the 2D heterostructure BiI3/BiClTe was studied in r2SCAN+rVV10 with HSE06 band edges (remark: this method failed a lab check: barrier for holes), where its hole barrier from the lower sheet into the upper equals 0.843 eV. the Pd5B2/AlGaAs2(001) contact was studied in r2SCAN with HSE06 band edges (remark: this method failed its lab check), where its electron barrier equals 1.02 eV and its hole barrier equals 0.72 eV. Sm on AlN(000-1) was studied in r2SCAN with HSE06 band edges (remark: this method failed its lab check; 4f levels left out), where its electron barrier equals 2.52 eV and its hole barrier equals 3.09 eV. Within r2SCAN+rVV10, the Ca2N/1L WSe2 junction is found to have a unrelaxed work of separation of 1.379 J/m², a spacing of 2.694 Å, a work function of the contact of 3.576 eV and a change of vacuum level on adding the sheet of 0.650 eV.